Simulation summary

crystal  space group  theory  remark  highest-frequency Γ mode without LO–TO splitting [cm^-1]
SnK₈Sb₄  Fd3̄m  r²SCAN+rVV10  without LO-TO splitting  166
LiCa3RuO6  R-3c  r2SCAN meta-GGA  without LO-TO splitting  717
CuS₂O₇  P1̄  r2SCAN meta-GGA  without LO-TO splitting  1350
Bi₂Sr₃Te₂S₄  R3̄m  r²SCAN+rVV10  without LO-TO splitting  273